compound; case; functional; remark; result
hydroxylated anatase TiO2(001), with 4.7 terminal OH per nm²; "O atom (bonded to C and Hf, and to Ti of the surface; one of 3 alike) of intact adsorbed Hf(OMe)4, coverage 0.78 per nm²"; r2SCAN ΔSCF on r2SCAN+rVV10 geometries; "not checked against measurements; the real surface's full reconstruction is left out"; "core-level O 1s binding-energy shift (relative to O bonded to C and Hf in gaseous Hf(OMe)4) 0.33 eV; initial-state part of the O 1s shift (relative to O bonded to C and Hf in gaseous Hf(OMe)4) 1.91 eV; final-state (screening) part of the O 1s shift (relative to O bonded to C and Hf in gaseous Hf(OMe)4) -1.58 eV"
amorphous In-Ga mixed oxide with a molar In-to-Ga ratio of 3:1; "O atom (of a hydroxyl; neighbours In at 2.29 Å (which has 6 O), In at 2.40 Å (6 O), In at 2.44 Å (6 O); H at 0.981 Å; 0.98 Å from the defect) at interstitial H (charge +1; as a hydroxyl; nearest metals In at 2.5 Å, In at 2.7 Å, In at 2.9 Å, In at 3.2 Å and In at 3.3 Å)"; r2SCAN ΔSCF; "a learned potential made the glass; without the cell's charged background, about 0.2 eV higher per unit of positive charge"; core-level O 1s binding-energy shift (relative to its element's mean in the defect-free film) 1.35 eV
amorphous In-Zn oxide (In:Zn = 1:5); "O atom (neighbours Zn at 1.98 Å (which has 4 O), In at 2.05 Å (4 O), In at 2.07 Å (5 O); 2.35 Å from the defect) at an O vacancy (charge +2; the missing O was bonded to 2 In and 2 Zn; nearest metals In at 2.4 Å, In at 2.5 Å, Zn at 2.6 Å, Zn at 2.6 Å and Zn at 3.4 Å)"; HSE06 ΔSCF on r2SCAN geometries; "not checked against measurements; a learned potential made the glass; without the cell's charged background, about 0.2 eV higher per unit of positive charge"; core-level O 1s binding-energy shift (relative to its element's mean in the defect-free film) 0.45 eV
a-In–Ga–Zn–O with cation ratio In:Ga:Zn = 1:4:1; O atom (neighbours Ga at 1.82 Å (which has 4 O), Ga at 1.98 Å (5 O), In at 2.22 Å (5 O)), defect-free quenched configuration #7; r2SCAN ΔSCF; "not checked against measurements; a learned potential made the glass"; core-level O 1s binding-energy shift (relative to its element's mean in the defect-free film) -0.27 eV
amorphous In-Zn oxide (In:Zn = 2:1); "O atom (neighbours Zn at 2.03 Å (which has 4 O), Zn at 2.08 Å (4 O), In at 2.09 Å (5 O), In at 2.17 Å (5 O); 3.36 Å from the defect) at an O vacancy (charge +2; the missing O was bonded to 3 In; nearest metals In at 2.0 Å, In at 2.3 Å, Zn at 3.3 Å, In at 3.3 Å and In at 3.6 Å)"; r2SCAN ΔSCF; "not checked against measurements; a learned potential made the glass; the structure isn't a minimum in HSE06; includes a lasting rearrangement of the glass; without the cell's charged background, about 0.2 eV higher per unit of positive charge"; core-level O 1s binding-energy shift (relative to its element's mean in the defect-free film) -0.11 eV
Ge(001) with an overlayer of GeO₂; "O atom (bonded to 2 Ge at 1.74 to 1.76 Å with an angle of 128°; 4.2 Å from the defect's centre; at the interface) at a Ge dangling bond (backed by three Ge) (charge 0; spin moment 1 μB; 1.4 Å into the Ge from the interface) in a stack"; r2SCAN ΔSCF on HSE06 geometries; "atoms' shifts narrowly missed their lab check; one small model of the interface; the mean of any spin-split line"; core-level O 1s binding-energy shift (relative to the same atom without the defect) 0.00 eV
a-In–Ga–Zn–O with cation ratio In:Ga:Zn = 3:1:1; O atom (neighbours Ga at 2.09 Å (which has 5 O), In at 2.18 Å (5 O), In at 2.18 Å (6 O), Zn at 2.29 Å (4 O), In at 2.29 Å (6 O)), defect-free quenched configuration #7; LAK ΔSCF on r2SCAN geometries; "not checked against measurements; a learned potential made the glass"; core-level O 1s binding-energy shift (relative to its element's mean in the defect-free film) -0.09 eV
a-In–Ga–Zn–O with cation ratio In:Ga:Zn = 5:1:6; "O atom (of a hydroxyl; neighbours Zn at 1.99 Å (which has 5 O), Zn at 2.05 Å (4 O); H at 0.969 Å; 0.97 Å from the defect) at interstitial H (charge -1; as a hydroxyl; nearest metals Zn at 2.3 Å, Zn at 2.4 Å, Zn at 2.5 Å, In at 2.5 Å and Zn at 2.8 Å)"; LAK ΔSCF on r2SCAN geometries; "a learned potential made the glass; it may ionize in a larger cell; metals trap two of the electrons, and in HSE06 such forms are almost never as stable as charge +1; without the cell's charged background, about 0.2 eV higher per unit of positive charge"; core-level O 1s binding-energy shift (relative to its element's mean in the defect-free film) 0.57 eV
non-crystalline HfO₂ layer over a non-crystalline InGa₃Zn₂O₈ underlayer; "O atom (bonded to 2 Ga at 1.80 to 1.91 Å and 1 Zn at 1.95 Å; 2.7 Å from the defect's centre; 5.6 Å into the amorphous InGa3Zn2O8 from the other interface) at an O vacancy with added N (charge 0; spin moment 1 μB; 6.4 Å into the amorphous InGa3Zn2O8 from the interface) in a stack"; r2SCAN ΔSCF on HSE06 geometries; "atoms' shifts narrowly missed their lab check; one small model of the interface; the mean of any spin-split line"; core-level O 1s binding-energy shift (relative to the same atom without the defect) -0.04 eV
amorphous In-Zn oxide (In:Zn = 1:1); "O atom (neighbours Zn at 1.90 Å (which has 4 O), Zn at 1.99 Å (5 O), In at 2.03 Å (4 O); 3.15 Å from the defect) at an O vacancy holding one H (charge +1; as H on metal; the missing O was bonded to 1 In and 2 Zn; nearest metals Zn at 1.8 Å, Zn at 1.9 Å, In at 2.4 Å, In at 3.4 Å and Zn at 3.5 Å)"; HSE06 ΔSCF on r2SCAN geometries; "not checked against measurements; a learned potential made the glass; without the cell's charged background, about 0.2 eV higher per unit of positive charge"; core-level O 1s binding-energy shift (relative to its element's mean in the defect-free film) -0.08 eV
a-InGaZnO₄ model prepared by cooling at 270 K/ps; O atom (of those within 4 Å) whose 1s level changes most at an O vacancy (charge +2); r2SCAN ΔSCF; "not checked against measurements; a learned potential made the glass; without the cell's charged background, about 0.2 eV higher per unit of positive charge; some sites aren't minima in HSE06; some sites include a lasting rearrangement of the glass"; "core-level O 1s binding-energy shift (relative to its element's mean in the defect-free film, mean over 34 sites) 0.59 eV; core-level O 1s binding-energy shift (relative to its element's mean in the defect-free film, lowest of 34 sites) -0.94 eV; core-level O 1s binding-energy shift (relative to its element's mean in the defect-free film, highest of 34 sites) 1.40 eV"
Ga₂O₃ in the amorphous state; "O atom (neighbours Ga at 1.84 Å (which has 4 O), Ga at 1.89 Å (5 O), Ga at 2.13 Å (5 O); 2.47 Å from the defect) at an O vacancy with one H 2.9 Å away (charge -1; as H on metal; the missing O was bonded to 3 Ga; the metals nearest to the vacant site are Ga at 1.3 Å, Ga at 1.6 Å, Ga at 2.6 Å, Ga at 3.5 Å and Ga at 3.5 Å)"; LAK ΔSCF on r2SCAN geometries; "not checked against measurements; a learned potential made the glass; metals trap two of the electrons; without the cell's charged background, about 0.2 eV higher per unit of positive charge"; core-level O 1s binding-energy shift (relative to its element's mean in the defect-free film) -1.11 eV